Hf3Te2Se (R32) was studied in vdW-DF3-opt2, where its formation energy per atom equals -0.85 eV atom⁻¹.

SrZn₂P₄ (I4/mmm) was studied in mBEEF (remark: doubtful: it includes the strain energy of another functional's geometry), where its formation energy per atom equals -0.23 eV atom⁻¹.

Within DFT (LDA), LaScSe₂O₂ (Aea2) is found to have a formation energy per atom of -2.59 eV atom⁻¹.

BaRuRhP₂ (I4̄m2) was studied in DFT-PBEsol, where its formation energy per atom equals -1.04 eV atom⁻¹.

Ba₂SrZn₃O₆ (C2) was studied in SevenNet-l3i5 (machine-learned potential), where its formation energy per atom equals -2.04 eV atom⁻¹.

Ti3AgGa2 (P4/mmm) was studied in DFT-PBEsol, where its formation energy per atom equals -0.36 eV atom⁻¹.

Within r²SCAN+D3(BJ)-ATM, Li₂ScGaSe₄ (I4̄) is found to have a formation energy per atom of -1.33 eV atom⁻¹.

Within PET-MAD-S 1.6 (machine-learned potential), CsKNa3H5 (Cm) is found to have a formation energy per atom of -0.20 eV atom⁻¹.